{"compound": "silica", "space_group": "P41212", "system": "α-cristobalite, shear on (001) along [010], other stresses relaxed", "method": "r²SCAN", "remark": "past the peak, where the crystal may have given way", "Si-O bond length (most elongated bond of this type) under a shear strain of 7% [Å]": 1.613}